First-principles data

formula, space group, case, functional, volume [Å³/atom]
Pb4HgS5, R-3m, -, HSE06, 25.3
CuAgZn2, Fm-3m, -, r2SCAN, 14.0
AuPdBa2P2, P-6m2, at 6 GPa, MS-PBEl, 23.3
Bi2S2BrI, Pmm2, -, HSE06+D3, 34.0
Zr4CN3, I4/mmm, -, AM05, 12.0
Al5InP6, R3, -, PET-OMat-S (machine-learned potential), 21.7
Ru2Zr2Ca, I4/mmm, -, rev-vdW-DF2, 21.8
TaKSe2, P-6m2, -, r2SCAN, 22.6
InAl2GaAsBi3, Pm, at 2 GPa, PBEsol, 29.6
Zn2AuTa, Fm-3m, -, HSE06, 15.7
F, P6_3/m, at 1 GPa, PBEsol+D3(BJ), 14.7
CdCaSi, Cmcm, -, r2SCAN-L, 23.4